Computed values

cubic Hg3PbS4 (P-43m, cubic) | PET-OMAD-S (machine-learned potential) (remark: doubtful: the cell and its end members may not have kept one structure) | ΔE_mix vs. F-43m HgS and F-43m PbS: 18.07 meV atom⁻¹